Simulation summary

DFT-PBEsol predicts that Ba₆Bi₃N₂ (space group I4/mmm) has a lowest q = 0 optical phonon frequency ν_opt (minus sign if imaginary) of 22.08 cm^-1.
DFT-HSE06 gives BeHg₃S₄ (space group P-43m) (under an applied pressure of 2 GPa) a computed VBM–CBM gap of 1.44 eV.
DFT (LDA) gives Ti₂Ta₃V₃ (space group Immm) (lattice parameters set to Ti₂Ta₃Nb₃ values) a density of electronic states g(E) within roughly 0.2 eV on either side of the Fermi level of 1.723 states/eV per atom.
DFT-PBEsol predicts that CdHg3Te4 (space group I-42m) (-1% biaxial strain in the (100) plane) has a volume per atom of 34.2 Å^3/atom.
DFT-r2SCAN predicts that Nb6ZnBi2 (space group P-62m) (on the lattice of Zr6ZnBi2) has an avg. NN distance r_NN of 2.759 Å and an average Nb-site bond length (first coordination sphere) of 3.179 Å.
DFT-r2SCAN gives ordered Ge₀.₄Si₀.₆ (space group Imma) (biaxially strained by -2% in the (010) plane) (remark: doubtful: the gap is so narrow that the bands may be inverted) a CBM effective mass of 0.22 m_0.
DFT-PBEsol predicts that Cu₆AlGe (space group P4/mmm) (remark: without LO-TO splitting) has a top zone-centre optical mode of 299 cm^-1.
GFN1-xTB (tight binding) gives AlB₄N₃As₂ (space group R3m) a lowest q = 0 optical phonon frequency ν_opt (minus sign if imaginary) of 80.48 cm^-1.